At the HSE06 level, Li migration by the interstitial mechanism in 4H-SiC [P63mc] (path: the lowest for long-range travel within one plane, charge +1) (remark: a rival form or path lies close; not checked against measurements) shows a ΔV_m (> 0 if the migration barrier rises under compression) of 1.5 Å³, a strain derivative of the migration barrier for biaxial strain in the (001) plane (tensile positive) of -16 meV/%, a (∂E_m/∂ε)_min over orientations, uniaxial stress along [100], tension positive of -45 meV/% and a (∂E_m/∂ε)_max over orientations, uniaxial stress along [100], tension positive of 13 meV/%. According to r2SCAN+rVV10, atomic O adsorbed on bare NiSi(010), in the setting Pnma, whose b is the shortest axis (coverage of 0.89 nm⁻²) (remark: the thin slab distorts; the surface is metastable, as it has a lower form; a bond of the surface opens) has a surface preparation energy (distortion to the adsorption geometry) of 0.36 eV, an interaction energy between the deformed adsorbate and the deformed surface of -6.91 eV, a nonlocal dispersion contribution to the adsorption energy of -0.09 eV, a change in vibrational zero-point energy (ZPE) due to adsorption of 0.08 eV and a largest harmonic wavenumber of the adsorbed species of 695 1/cm.